amino-functionalized HfO2(001) (monoclinic phase, μ-NH2 coverage 3.8/nm², μ-OH coverage 3.8/nm²), reaction MoO2Cl2 → MoO2Cl(H)* + Cl* (addition of the surface's O-H to its oxo ligand, with what it took from the surface in brackets, in which further bonds part too), 1.06 nm² cell by optB88-vdW//r2SCAN+rVV10 (remark: r2SCAN+rVV10 missed its lab check on barriers; a lower path may exist; the saddle may be that of another motion; the slab has a lower form) => activation energy Ea referenced to the adsorbed state 1.09 eV, transition-state energy relative to the separated reactants -0.59 eV
bare TiN(100), reaction MoCl5 → MoCl4* + Cl* at a full inhibitor layer of CF3C2H4SH (bound by CF3C2H4SH → C3H4SF3* + ½ H2; 5.6 per nm²), less one molecule per cell,, 1.78 nm² cell by r2SCAN+rVV10 (remark: not checked against measurements; its electronic state is in doubt) => activation energy Ea referenced to the adsorbed state 0.98 eV